Calculated properties

| Formula | Symmetry | Case | Theory | Remark | Overall reaction energy per atom removed [eV] |
|---|---|---|---|---|---|
| HfF4(100) with a single HfF4 unit added | - | reaction Hf* + 4 F* + 2 HCl(g) → HfF2Cl2(g) + 2 HF(g) at the added Hf atom (originally bonded to 6 F), 1.52 nm² slab cell | HSE06-D3(BJ)//r²SCAN+rVV10 | r2SCAN+rVV10 missed its lab check on which materials etch | 1.94 |
| F-covered amorphous HfO2 (6.7 F atoms/nm²) | - | reaction Hf* + 4 F* + C2H6(g) → Hf vacancy + HfF3(C2H5)(g) + HF(g) at a top Hf atom (originally bonded to 5 F and 1 O), 1.19 nm² slab cell | r²SCAN+rVV10 | this method missed its lab check on which materials etch; one patch of a glass that a learned potential made; the surface is metastable, as it has a lower form | 6.66 |
| Al2O3 (bulk) | R-3c | etch reaction 1/2 Al2O3(s) + 3 HCOOH(g) → Al(HCOO)3(g) + 1.5 H2O(g) | RPBE//r²SCAN+rVV10 | only r2SCAN+rVV10 has a lab check's verdict | 0.23 |
| bulk Ga2O3 | C2/m | etch reaction 1/2 Ga2O3(s) + 3 HCl(g) + CO(g) → GaCl3(CO)(g) + 1.5 H2O(g) | HSE06-D3(BJ)//r²SCAN+rVV10 | only r2SCAN+rVV10 has a lab check's verdict | -0.47 |
| NiCl2(10-14) with a single NiCl2 unit added | - | reaction Ni* + 2 Cl* + 2 Hacac(g) → Ni(acac)2(g) + 2 HCl(g) at the added Ni atom (originally bonded to 4 Cl), 1.44 nm² slab cell | r²SCAN+rVV10 | this method missed its lab check on which materials etch; another spin state is close in energy | 0.76 |
| amorphous-phase AlF3 | - | reaction Al* + 3 F* + 3 HCOOH(g) → Al vacancy + Al(HCOO)3(g) + 3 HF(g) at a top Al atom (originally bonded to 5 F), 1.39 nm² slab cell | rev-vdW-DF2//r²SCAN+rVV10 | r2SCAN+rVV10 missed its lab check on which materials etch; one site of one small amorphous model | 3.70 |
| amorphous-phase HfF4 | - | reaction Hf* + 4 F* + 2 HCOOH(g) → Hf vacancy + HfF2(HCOO)2(g) + 2 HF(g) at a top Hf atom (originally bonded to 6 F), 1.39 nm² slab cell | ωB97M-V//r²SCAN+rVV10 | r2SCAN+rVV10 missed its lab check on which materials etch; one site of one small amorphous model | 3.27 |
| MgCl2 (bulk) | R-3m | etch reaction MgCl2(s) + en(g) → MgCl2(en)(g) (en = ethylenediamine) | HSE06-D3(BJ)//r²SCAN+rVV10 | only r2SCAN+rVV10 has a lab check's verdict | 0.51 |
| (0001)-oriented LaF3 surface | - | reaction La* + 3 F* + Al(CH3)3(g) → La vacancy + LaF2(CH3)(g) + AlF(CH3)2(g) at a top La atom (originally bonded to 9 F), 1.33 nm² slab cell | rev-vdW-DF2//r²SCAN+rVV10 | r2SCAN+rVV10 missed its lab check on which materials etch | 6.04 |
| (100) facet of δ-ZnCl2 | - | reaction Zn* + 2 Cl* + 2 C2H6(g) → Zn vacancy + Zn(C2H5)2(g) + 2 HCl(g) at a top Zn atom (originally bonded to 4 Cl), 1.82 nm² slab cell | RPBE//r²SCAN+rVV10 | r2SCAN+rVV10 missed its lab check on which materials etch | 4.35 |
| fluorine-terminated m-HfO2(-111) with a F surface density of 18.3 nm⁻² | - | reaction Hf* + 4 F* + 3 Ga(NMe2)3(g) → Hf vacancy + HfF(NMe2)3(g) + 3 GaF(NMe2)2(g) at a top Hf atom (originally bonded to already come out onto the surface, 6.3 Å from its site, and has 6 F), on a reconstructed surface, cell area 1.31 nm² | ωB97M-V//r²SCAN+rVV10 | r2SCAN+rVV10 missed its lab check on which materials etch; the surface has many rebuilt forms, and lower ones may exist; the surface is metastable, as it has a lower form | 4.28 |
| bulk CuCl2 | C2/m | etch reaction CuCl2(s) + CH3OH(g) → CuCl(OCH3)(g) + HCl(g) | RPBE//r²SCAN+rVV10 | only r2SCAN+rVV10 has a lab check's verdict | 1.07 |
| (100) surface of β-ZrF4 | - | reaction Zr* + 4 F* + pyridine(g) → Zr vacancy + ZrF4(py)(g) (py = pyridine) at a top Zr atom (originally bonded to 6 F), 1.54 nm² slab cell | r²SCAN+rVV10 | not checked against measurements | 2.32 |
| (110)-oriented MgF2 surface | - | reaction Mg* + 2 F* + pyridine(g) → Mg vacancy + MgF2(py)(g) (py = pyridine) at a top Mg atom (originally bonded to 5 F), 1.58 nm² slab cell | HSE06-D3(BJ)//r²SCAN+rVV10 | not checked against measurements | 4.49 |
| ScF3(100) (5-fold-coordinated site) | - | reaction Sc* + 3 F* + HCl(g) → Sc vacancy + ScF2Cl(g) + HF(g) at a top Sc atom (originally bonded to 5 F), 1.62 nm² slab cell | ωB97M-V//r²SCAN+rVV10 | r2SCAN+rVV10 missed its lab check on which materials etch; the vacancy's form may be peculiar to r2SCAN+rVV10 | 5.56 |
| fluorinated (111) surface of cubic bixbyite Y2O3, 3.1 F atoms/nm² | - | reaction Y* + 3 F* + 3 Sn(acac)2(g) → Y vacancy + Y(acac)3(g) + 3 SnF(acac)(g) at a top Y atom (originally bonded to 3 O and 3 F), 1.94 nm² slab cell | rev-vdW-DF2//r²SCAN+rVV10 | r2SCAN+rVV10 missed its lab check on which materials etch | 5.95 |